First-principles data

Calculations on UFeSi [#62] with r2SCAN (remark: the magnetic order is undecided) yield a magnetic moment of 0.2 μ_B/atom.

Calculations on YbAu4 [#87] with PBE yield a shear modulus of elasticity of 22.4 GPa and a modulus of elasticity of 62 GPa.

With r2SCAN+rVV10, we obtain for LiH6AsO6 [#7] a mean atomic volume of 7 A^3/atom.

With r2SCAN, we obtain for LiSClO3 [P1] a heat of formation of -1.5 eV/atom.

With r2SCAN+rVV10, we obtain for CoRhI6 [#146] a crystal density of 6.04 g/cm^3, an E_hull (compound itself excluded from the hull) of 2 meV atom⁻¹ and a cohesion energy of 2.71 eV/atom.

With r2SCAN, we obtain for K2FeGeTe4 [#121] a crystal density of 4.54 g/cm^3 and a cohesion energy of 3.01 eV/atom.

Calculations on BaCo2O3 [#44] with r2SCAN+U yield a max. atomic moment of 2.48 μB, a saturation magnetisation μ_0M_s of 0.00 T and an energetic preference for ferromagnetism over the lowest-lying alternative ordering of -54 meV per magnetic atom.

Calculations on Li2PdTe [#194] with PBE yield a crystal density of 5.40 g/cm^3, an E_hull (compound itself excluded from the hull) of 108 meV atom⁻¹, a cohesion energy of 3.02 eV/atom and a N(E_F) of 0.08 per eV per atom.